Simulation summary

compound  symmetry  system  method  remark  WF [eV]
Cu2GeSeTe2 (1 0 0) surface  Imm2, no. 44  8.5-Å-thick slab  GGA-PBEsol  -  5.05
ZrAuIn (10-10) surface  P-62m, no. 189  6.2-Å-thick slab  BEEF-vdW  -  4.11
InGa2Sn (1 0 0) surface  P4/nmm, no. 129  7.4-Å-thick slab  LDA  -  4.23
Ag4Al7 (0 0 1) surface  C2/m, no. 12  13.1-Å-thick slab  HSE12s  -  4.32
MoIr5Al4 (1 0 1) surface  P4/mmm, no. 123  11.4-Å-thick slab  r2SCAN+D3(BJ)+SOC  -  4.00
YPd2Sn (10-10) surface  P63/mmc, no. 194  7.8-Å-thick slab  HSE  -  3.62
BaSrGe3 (0 0 1) surface  Cmcm, no. 63  4.2-Å-thick slab  r2SCAN+SOC  -  2.89
NbNiSi (0 0 1) surface  Pnma, no. 62  10.5-Å-thick slab  r²SCAN  -  4.13
ZrPd2Al5  -  (100) film, about 10 Å thick (on the ordered crystal's own axes), with Ga for the outermost Al  HSE  -  4.49
CaRuSn  -  (100) film, about 9 Å thick (on the ordered crystal's own axes), with Cd for the outermost Ca  HSE  doubtful: a label or description may not fit the structure that was computed  4.31
CuAsO2  -  neutral v_Cu in a sheet, 32 atoms per supercell  GGA-PBEsol  doubtful  5.08
AuSnSb (0 0 1) surface  P213, no. 198  10.0-Å-thick slab  TM  -  4.36